Calculations on Ge on the Bi site (GeBi) in a sheet of BiSbSe4Sn (site fraction 1/4) with r2SCAN meta-GGA yield a substitution energy E_sub of 0.89 eV. Calculations on As on the Si site (AsSi) in MnP-type IrSi (space group Pnma, no. 62) (site fraction 1/16) with PET-OMat-S (machine-learned potential) yield a substitution energy E_sub of 0.96 eV. Calculations on Si on the In site (SiIn) in zinc-blende InP (space group F-43m, no. 216) (site fraction 1/16) with DFT-LDA (remark: doubtful) yield a substitution energy E_sub of 1.06 eV. With DFT (PBE), we obtain for Ni substituting for Ag in AgCuIn4 (space group I422) (1 in 4) a substitution energy E_sub of -0.30 eV. Calculations on Al on the Si site (AlSi) (next to 4 Si) in Si3Sn (space group R3m, no. 160) (site fraction 1/21) with SCAN (remark: doubtful: it includes the strain energy of another functional's geometry) yield a substitution energy E_sub of 0.15 eV. With r2SCAN meta-GGA, we obtain for Pb substituting for Sn (site 1 of 2) in Ni2CuSn (space group Amm2) (1 in 8) (remark: doubtful: it includes the strain energy of another functional's geometry) a substitution energy E_sub of 1.11 eV. With DFT (PBE), we obtain for Bi on the Sn site (BiSn) in C6Si5Sn (space group Cm, no. 8) (site fraction 1/4) a substitution energy E_sub of 2.83 eV. With DFT (PBE), we obtain for Sb on the As site (SbAs) (site 2 of 2) in Al4As3P (space group Amm2, no. 38) (site fraction 1/12) (remark: doubtful: it includes the strain energy of another functional's geometry) a substitution energy E_sub of 0.97 eV. With MACE-MPA-0 (machine-learned potential), we obtain for Cu on the Co site (CuCo) in As2Co2Sr (space group I4/mmm, no. 139) (site fraction 1/10) a substitution energy E_sub of 0.50 eV. With MACE-MPA-0 (machine-learned potential), we obtain for In on the Sn site (InSn) in AgSn2 (space group Fm-3m, no. 225) (site fraction 1/16) a substitution energy E_sub of -0.13 eV. Calculations on In on the Sn site (InSn) in BaF6Sn (space group R-3, no. 148) (site fraction 1/4) with PBE+D3 (remark: doubtful: it includes the strain energy of another functional's geometry) yield a substitution energy E_sub of 3.90 eV. With r2SCAN meta-GGA, we obtain for Ga on the Pb site (GaPb) in La4Pb3 (space group I-43d, no. 220) (site fraction 1/12) a substitution energy E_sub of 1.00 eV. With DFT (PBEsol), we obtain for Pt substituting for Fe (next to 8 Fe) in Fe9Co7 (space group Pm-3m) (1 in 18) a substitution energy E_sub of 0.21 eV. Calculations on Sn on the Al site (SnAl) (site 4 of 4) in AlInP2 (space group P1, no. 1) (site fraction 1/8) with PET-OMat-S+D3(BJ) (machine-learned potential) yield a substitution energy E_sub of 1.31 eV. Calculations on Ga on the Ge site (GaGe) in C2GeSi (space group P-6m2, no. 187) (site fraction 1/9) with rev-vdW-DF2 yield a substitution energy E_sub of 1.02 eV. With SevenNet-l3i5 (machine-learned potential), we obtain for Cl substituting for N in TiN (space group P63/mmc) (1 in 18) a substitution energy E_sub of 2.56 eV.